First-principles data

Calculations on CaAuO2 (No. 64) with r²SCAN with independent particles and HSE06's gap, where absorption reaches 1 per μm (remark: by direct transitions alone, 0.29 eV above the indirect gap) yield an E(α = 1 μm⁻¹) of 2.64 eV.